Rb2SnO2 [P212121], (001) in-plane biaxial strain of -1.5%, no out-of-plane cell relaxation; DFT-PBE (remark: without LO-TO splitting); top zone-centre optical mode 572 cm-1
zinc-blende SiGe; rev-vdW-DF2; Voigt–Reuss–Hill shear modulus 55.17 GPa; Hill-averaged Young's modulus 132.2 GPa; C11 128.5 GPa; C12 45.36 GPa; C44 66.68 GPa
CaCl2-type VO2; HSEsol; net magnetic moment μ 0.33 μB/atom
InGaSe2 [P4/mmm]; DFT-PBEsol; heat of formation -0.40 eV atom⁻¹
NiAgIr2 [P4mm]; SevenNet-0 (machine-learned potential); bulk modulus 188 GPa
W3Mo5N8 [P-3m1]; PET-OMAD-S (machine-learned potential) (remark: without LO-TO splitting); top zone-centre optical mode 650 cm-1
SnO2 [P6422]; DFT-r2SCAN; density ρ 3.670 g/cm^3; nearest-neighbor distance averaged over all atoms 1.925 Å; a-axis length 5.989 Å; lattice parameter c 6.586 Å; average nearest-neighbor distance at the 4-coordinate Sn site 1.925 Å [experimental value: SnO2 (tetragonal, P42/mnm): density 7 g/cm³]
InGaAl2Sb4 [Pmm2]; MACE-MPA-0+D3(BJ) (machine-learned potential); bulk modulus 54 GPa